At the HSE06@PBE level, MgSnS2 [P4/nmm] (at 4 GPa) shows a theoretical smallest direct gap of 1.864 eV.

According to DFT (LDA), Ta4NiAl11 [C222] (+2% biaxial strain in the (001) plane) has a theoretical band gap of 0.00 eV.